Simulation summary

With HSE06+D3, we obtain for marcasite iron ditelluride a magnetization M of 0.00 μB/atom.

With vdW-DF2, we obtain for tetragonal Na₂Ti₂As₂O (space group I4/mmm, No. 139) (remark: in its own antiferromagnetic order) a magnetization M of 0.00 μB/atom.

Calculations on Heusler Ni2MnSn (space group Fm-3m) with HSE06+D3 yield a magnetization M of 1.16 μB/atom. When it is measured, the saturation moment per atom is 1.01 μB (L21).

Calculations on monoclinic Ba₂CuTeO₆ (space group C2/m, No. 12) with BLYP (remark: it relaxed far from the starting structure; in its own antiferromagnetic order) yield a magnetization M of 0.00 μB/atom.